Computed values

| Compound | Space group | System | Method | Mean Hf–neighbor distance (12 nearest neighbors) [Å] |
|---|---|---|---|---|
| orthorhombic Ag<sub>2</sub>TiHf | Pmm2 | 3/3 SL | r²SCAN | 3.050 |